Simulation summary

β-Si3N4, Hf–vacancy defect pair (HfSi–VN), at the N site with 3 Si neighbors (average distance 1.73 Å), spin moment 1 μB in the 0 charge state and 0 μB in the -1 charge state
functional: HSE06 + one-dimensional multiphonon theory
remark: other routes probably dominate; such values missed their lab check badly, and real capture can be far faster
direct MPE electron capture cross section at 300 K (initial charge 0): 3.2e-23 cm²
direct MPE electron capture cross section at 150 K (initial charge 0): 1.1e-23 cm²
direct MPE electron capture cross section at 450 K (initial charge 0): 1.6e-22 cm²
electron capture coefficient C_n at 300 K by direct multiphonon capture, initial charge state 0: 4.4e-16 cm³/s
activation energy of the electron capture cross-section near 300 K, charge state 0: 0.08 eV
direct nonradiative multiphonon hole capture cross section at T = 300 K, initial charge state -1: 8.3e-24 cm²

gas-phase dissociative ionization e⁻ + InCl(NMe2) → InCl + NMe2⁺ (rearranged) + 2 e⁻
functional: ωB97M-V//ωB97X-D3(BJ)
remark: not checked against measurements
thermochemical threshold E_th(0 K): 6.26 eV

CuAu-I ordered InGaAs2, Si–vacancy defect pair (SiIn–VGa), In and Ga in alternate (001) planes (the real alloy is mostly random), charge -2, C1 symmetry, local vibrational mode: the 2nd highest of 3
functional: HSE06 at r2SCAN's lattice
ω_harm (64-site cell, 1 k-point): 350 1/cm

reaction Ru(PhEt)(chd)* → Ru(chd)* + PhEt* on Ru(10-15) precovered with 5.9 NH per nm², 1.69 nm² cell, PhEt: ethylbenzene, chd: 1,3-cyclohexadiene
functional: RPBE//rev-vdW-DF2
remark: the layer rearranges into a higher form than its reference, and a lower one may exist; the search may have missed a lower arrangement of the layer
apparent activation barrier, referenced to the gas-phase reactant: 1.07 eV

(100)-oriented germanium (2×1 surface, 1 OH + 1 H on each dimer, all OH on one side of the dimer row), etch step (*Ge)2(*GeH)Ge(OH) + HF(g) → (*Ge)2(*GeH)GeF + H2O(g) (HF replacing OH), reactive Ge, pre-reaction bond lengths O 1.80, Ge 2.44, Ge 2.45, Ge 2.52 Å, 1.80 Å bond broken, 1.28 nm² supercell
functional: HSE06-D3(BJ)//r2SCAN+rVV10 with a CCSD(T) cluster correction
remark: r2SCAN+rVV10 missed its lab check on barriers
activation energy E_a with respect to the adsorbed reactant state: 0.76 eV
ΔE‡ measured from the separated reactants: 0.09 eV
reverse activation barrier with respect to the adsorbed final state: 0.79 eV
overall barrier height (greatest energy of any state above any preceding one, desorption steps included): 0.76 eV

diffusion of the interstitial H along the coincidence interface of tetragonal MoSi2(110) with Si-terminated 3C-SiC(111), lattices matched 4:9 by surface cells, in-plane rotation 0.1°, SiC lattice strained to fit by -2% and -2.3%
functional: RPBE
remark: the same calculation in r2SCAN missed its lab check; an idealized interface
defect segregation energy with respect to bulk MoSi2 (negative = bound): -1.16 eV

In-Zn-O in the amorphous phase (In:Zn at. ratio 1:1), In atom (neighbours O at 2.13, 2.19, 2.20, 2.23 and 2.26 Å; H at 1.95 Å; nearest metal Zn at 3.07 Å; 1.95 Å from the defect) at an O vacancy holding one H (charge -1; as H on metal; the missing O was bonded to 3 In; nearest metals In at 2.1 Å, In at 2.2 Å, In at 2.3 Å, Zn at 3.1 Å and Zn at 3.2 Å)
functional: r2SCAN
remark: such values missed their lab check, which had only other elements; a learned potential made the glass; it may ionize in a larger cell; metals trap two of the electrons, and in HSE06 such forms are almost never as stable as charge +1
¹¹⁵In quadrupole coupling C_Q (eQV_zz/h): -133 MHz
EFG tensor asymmetry: 0.62

first transition state in the aqueous cleavage of the Si-O bond of Si(CH3)(OH)2-OSi(OH)3 (a cluster model of a low-k organosilicate) by F⁻ with NH4⁺, 3 further explicit waters, etchant at 1 mol/L, its parts already together, associative path; at this point: Si-F forms
functional: ωB97M-V/SMD//B3LYP-D4
Wiberg bond index of the Si–O bond to the leaving group: 0.64
q_IAO(central Si): 1.81 e
q_IAO(leaving O): -1.03 e
bond order (Wiberg) of the nascent Si–F bond: 0.23